First-principles data

| Formula | Space group | Case | Theory | DOS within ~0.4 eV of EF [states/eV per atom] |
|---|---|---|---|---|
| Zr2S3 | R-3, rhombohedral | neutral hydrogen interstitial (H_{i}), 40-atom cell | vdW-DF3-opt1 | 0.448 |
| LaNi2Al3 | P6/mmm | neutral Al vacancy, 36-atom cell | LDA | 0.652 |